Simulation summary

Task: estimate the r²SCAN+rVV10 shifted to the HSE06 gap result for Ni$_2$PtS$_6$ in C2/m.
Answer: theoretical onset above band gap 0.33 eV, onset of direct absorption at 10 per μm 1.29 eV, direct absorption at 589 nm 50 per μm and efficiency of an ideal solar cell 0.5 μm thick by direct absorption 14.0 %

Q: What does r²SCAN+rVV10 give for Ti4NbTe8 in C2/m?
A: The states at Fermi level with spin-orbit coupling is 0.39 per eV per atom.

Q: What does r²SCAN give for MgZn$_3$F$_8$ in Cm?
A: The elastic constant (C46) is -3.8 GPa.

Q: What does r²SCAN give for TiV$_7$ in R$\bar{3}$m?
A: The field gradient Vzz (Ti) is 0.72 ×10²¹ V/m², the field gradient's asymmetry (Ti) is 0.00, the quadrupole coupling size (Ti) is 4.28 MHz and the highest NQR line (Ti) is 0.918 MHz.

Task: estimate the r²SCAN result for Tb$_2$Mn$_3$Si$_5$ in P4/mnc.
Answer: shear modulus 90.7 GPa, Young's modulus 212 GPa, Poisson ratio 0.17, density 6.64 g/cm³, hydrostatic bulk modulus 106 GPa and universal anisotropy index 0.02

Q: What does r²SCAN give for Ca2IrPtAl4 in Amm2?
A: The plasma frequency is 4.35 eV, the rms Fermi velocity is 5.67 ×10⁵ m/s, the resistivity times mean free path is 15.6 ×10⁻¹⁶ Ω m², the lowest plasma frequency is 3.05 eV, the highest plasma frequency is 5.06 eV and the resistivity times mean free path along best axis is 12.0 ×10⁻¹⁶ Ω m².

Task: estimate the r²SCAN result for LaCo$_2$Ga in Pmma.
Answer: mean Bader charge (La) 1.33 e, mean Bader charge (Co) -0.32 e and mean Bader charge (Ga) -0.68 e

Task: estimate the r²SCAN result for tetragonal Co2RuInN in No. 123.
Answer: resistivity times mean free path along worst axis 30.2 ×10⁻¹⁶ Ω m² and spin polarisation of current -12 %

Task: estimate the r²SCAN result for CuMgF$_6$ in P312.
Answer: mean Bader basin volume (Cu) 6.3 Å³, mean Bader basin volume (Mg) 4.7 Å³ and mean Bader basin volume (F) 12.7 Å³

Q: What does r²SCAN give for Cr$_2$Ni$_9$Pd in P4/mmm?
A: The states at the Fermi level per eV per atom of its element (Cr 3d) is 1.06, the states at the Fermi level per eV per atom of its element (Ni 3d) is 0.96 and the states at the Fermi level per eV per atom of its element (Pd 4d) is 0.48.

Task: estimate the r²SCAN result for CoPd$_2$Pt$_5$ in I4/mmm.
Answer: bulk modulus 234 GPa

Task: estimate the r²SCAN result for BaIrZn$_2$Sn in P4/mmm.
Answer: permittivity at 633 nm (ε1) 8.4 and permittivity at 633 nm (ε2) 14